Calculated properties

compound, symmetry, system, functional, work function φ [eV]
Li2CoIn8, P4/mmm, (113) surface, r²SCAN, 4.02